Simulation summary

HSE06 on r²SCAN geometries gives a Zn atom (bonded to 3 O; to 4 O without the defect; 1.63 Å from the defect) at an O vacancy holding one H (charge -1; as H on metal; the missing O was bonded to 4 Zn; nearest metals Zn at 1.4 Å, Zn at 1.6 Å, Zn at 1.8 Å, Zn at 2.2 Å and Zn at 3.6 Å) in non-crystalline Ga-Zn oxide of metal composition Ga:Zn = 1:5 (remark: such values missed their lab check; a learned potential made the glass; metals trap two of the electrons, and in HSE06 such forms are almost never as stable as charge +1) a C_Q(⁶⁷Zn) of -11.2 MHz.
ωB97M-V//ωB97X-D3(BJ) predicts that the unimolecular decomposition of CF3CF=CH2 to CH2CFCF2 + F in the gas phase (parent molecule: 2,3,3,3-tetrafluoropropene) (remark: not checked against measurements) has a bond dissociation energy D_0 of 5.00 eV.
scalar-relativistic PBE0 gives an isolated system of one neutral antimony atom and one neutral lead atom (spin-polarized (unrestricted), lowest state found) (remark: unlike r2SCAN's) a net number of unpaired electrons at 0.5 Å of 1.
RPBE//rev-vdW-DF2 predicts that TaNI4* dissociation into TaI4* and N* on the N-terminated ε-TaN(10-11) surface (remark: this method puts whole depositions too far uphill) has a ΔE_rxn (species adsorbed separately) of 0.62 eV.
ωB97M-V//r²SCAN+rVV10 predicts that pyridine adsorbed on bare wurtzite ZnO(10-10) (undissociated, 0.75 molecules/nm²) has an adsorption energy E_ads (negative = exothermic) of -1.50 eV.
DFT-r2SCAN gives ZB ZnO containing 4.17% sodium and 4.17% scandium (cation basis) (fully relaxed Zn44Na2Sc2O48 supercell, one special quasi-random structure) (remark: not checked against measurements) a unit-cell dimension a of 4.581 angstrom.
TASK on r²SCAN geometries predicts that bulk SiGe (F-43m) in which 3.7% of the germanium sites are occupied by gallium (impurity density 8.7×10²⁰ cm⁻³) (ordered-alloy model without spin-orbit coupling, periodic arrangement of neutral dopant atoms, undoped bulk r2SCAN cell dimensions) (remark: not checked against measurements) has an E_V − E_F (undoped host with the same number of holes in jellium) of 0.364 eV.
binary-encounter-Bethe (BEB) theory on Hartree-Fock orbitals with an ωB97M-V threshold predicts that gaseous GeF3I (name: trifluoroiodogermane) (remark: not checked against measurements) has a peak value of the total electron ionisation cross-section Q_ion of 9.33 Å² and an electron energy E_max at peak ionization cross section of 84 eV.